compound, symmetry, case, theory, remark, result
FrAgF5, C2/m, "neutral F vacancy (site 2 of 3), 28-atom cell, from the pure elements", HSE06, doubtful: it includes the strain energy of another functional's geometry, formation energy 0.99 eV
Cd2HgS2Te, Imm2, "(010) surface, 12.9 Å film", HISS, -, ionization energy 5.73 eV
MnCu₂SiS₄, "I4̄2m, No. 121", "(100) surface, t_film = 5.3 Å", HISS, -, theoretical band gap 3.47 eV
ordered Si₀.₅Sn₀.₅, "I4̄m2, No. 119", -, LDA, -, density of states within about 0.4 eV of the Fermi level 0.086 states/eV per atom